Simulation summary

At the rVV10 level, the (11-20) surface of ferroelectric LiTaO3 (R3c) (5.1 Å film) shows an electron affinity (EA) of 2.6 eV.
According to DFT-LDA, B2PN (P-4m2) has a G_H of 227.0 GPa and a Young's modulus (Voigt–Reuss–Hill average) of 516.4 GPa.
At the DFT (PBEsol) level, the gamma-nickel(110) surface (7.3 Å slab) shows a nearest-neighbor distance averaged over all atoms of 2.364 Å, a geometric slab thickness excluding atomic radii of 5.925 Å and a shortest interatomic distance of 2.351 Å.
At the DFT (PBEsol) level, a neutral vacancy on the sulfur sublattice (V_S) in ZnCdSSe (R3m) (28-atom cell, chemical potentials of the pure elements) shows a formation enthalpy of 2.4 eV.
At the DFT (PBE) level, the (110) surface of B2 CoAl (Pm-3m) (6.0 Å film) shows a density of states within about 0.2 eV of the Fermi energy of 0.913 states/eV per atom.
At the DFT (PBEsol) level, a neutral Ge vacancy in a sheet of GeC (32-atom cell) shows a WF of 4.9 eV.
At the SevenNet-l3i5 (machine-learned potential) level, Al2Ga3InN6 (P-4m2) shows a B_0 of 165 GPa.
At the DFT (PBE) level, the Ni2Pd2Co(110) surface (I4mm) (7.4 Å slab) shows a density of states within about 0.2 eV of the Fermi energy of 1.440 states/eV per atom, a spin polarization near the Fermi level of -80.16 % and a maximum local spin moment of 2.012 μ_B.
At the DFT (PBE) level, SnHfGeSiO8 (C2) (remark: doubtful: it includes the strain energy of another functional's geometry) shows an E_f of -2.1 eV per atom.
According to DFT (PBE), neutral copper on the ruthenium site (Cu_Ru) in Al4CuRu (P4/mmm) (24-atom cell, chemical potentials of the pure elements) (remark: doubtful: it includes the strain energy of another functional's geometry) has a formation enthalpy of 1.5 eV.
At the optB86b-vdW level, a (110) slab of Al2CoMn (thickness ≈ 8 Å, Sn substituted for the outermost Al) shows a density of states within about 0.2 eV of the Fermi energy of 0.712 states/eV per atom, a spin polarization near the Fermi level of 8.79 % and a maximum local spin moment of 2.351 μ_B.
According to DFT (PBE), a neutral vacancy on the sulfur sublattice (V_S) (next to 2 Cd and 2 Co) in CoCd3S4 (Amm2) (32-atom simulation cell) has a mean outward relaxation of the nearest neighbours around the defect of 0.500 Å and a maximum displacement of a host atom from its unrelaxed position of 0.507 Å.
According to DFT (PBEsol), antimony incorporated on the molybdenum sublattice (Sb_Mo) (site 2 of 2) in δ-molybdenum mononitride (P63mc) (1/16 substitution) has a density of states within about 0.4 eV of the Fermi energy of 0.476 states/eV per atom.
According to SCAN, a neutral Al interstitial in In2GaAl2P5 (Cm) (30-atom cell, from the pure elements) (remark: doubtful: it includes the strain energy of another functional's geometry) has a formation enthalpy of 3.0 eV.
At the DFT (PBE) level, a neutral S-on-Se antisite (next to 2 Hg and 2 Mg) in Mg3HgS2Se2 (Pmm2) (32-atom cell, from the pure elements) shows a formation enthalpy of -0.1 eV.
At the PBE+D3 level, the AlIn2P2As(010) surface (Cm) (10.3 Å slab) shows an E_vac − E_VBM of 5.1 eV.
At the MS2 level, Pd6ZnHg (P-6m2) (remark: doubtful: it includes the strain energy of another functional's geometry) shows an E_f of -0.2 eV per atom.
According to DFT (PBE), the (11-20) surface of MoSi3C4 (P3m1) (6.2 Å film) has a surface energy per unit area of 2.2 J/m2.
According to PBE+D3(BJ), a nanosheet of NbScP2Br2 (Pm) (2 ML) has a cleaving energy of 0.4 J/m2.
At the DFT (PBEsol) level, ZrCdAu6Se3S3 (R3) shows a ΔH_mix relative to Au6CdZrSe6 (R3) and Au6CdZrS6 (R3) of 14.07 meV atom⁻¹.
At the rev-vdW-DF2 level, a nanosheet of GeBiSbTe4 (R3m) (2 ML) shows a nearest-neighbor distance averaged over all atoms of 3.024 Å, a vertical distance between the top and bottom atoms of 24.75 Å and an average layer spacing d_avg of 13.79 Å.
According to PBE+D3(BJ), indium incorporated on the tantalum sublattice (In_Ta) in WTaS2Se2 (P-6m2) (1/4 substitution) has a unit-cell parameter a of 3.328 Å, a lattice constant c of 12.32 Å, an avg. dopant–NN distance (6 neighbors) of 2.592 Å and a per-atom volume change ΔV/V_0 of 2.285 %.
At the vdW-DF-cx level, InGa2AlO6 (R3) (remark: doubtful: it includes the strain energy of another functional's geometry) shows a ΔH_mix relative to Ga3AlO6 (R3) and In3AlO6 (R3) of 18.01 meV atom⁻¹.
According to r2SCAN+D3(BJ), the lithium bismuthide(0001) surface (P63/mmc) (12.8 Å slab) has an electron affinity (EA) of 2.0 eV.